Simulation summary

Task: estimate the hybrid DFT (HSE06) result for Tl2H2Se (space group C2/m).
Answer: theoretical energy gap 1.29 eV

Task: estimate the DFT (r2SCAN) result for the strontium rhodium silver germanide SrRhAgGe (space group P4/nmm).
Answer: theoretical energy gap 0.00 eV

Task: estimate the hybrid DFT (HSE06) result for the lanthanum bismuth antimonide La4BiSb3 (space group I4/mmm).
Answer: theoretical energy gap 0.00 eV

Q: What does DFT (r2SCAN) give for the strontium lanthanum silicide SrLaSi2 (space group Amm2)?
A: The theoretical energy gap is 0.00 eV.

Q: What does hybrid DFT (HSE06) give for C14H10BrN3 (space group Cc)?
A: The theoretical energy gap is 2.80 eV.

Task: estimate the hybrid DFT (HSE06) result for SrTcBr6 (space group C2/m).
Answer: theoretical energy gap 2.50 eV

Task: estimate the hybrid DFT (HSE06) result for Eu(BH4)2 (space group Fdd2).
Answer: theoretical energy gap 2.92 eV

Task: estimate the hybrid DFT (HSE06) result for the cerium gadolinium tantalum oxide CeGd2TaO7 (space group Cmcm).
Answer: theoretical energy gap 3.14 eV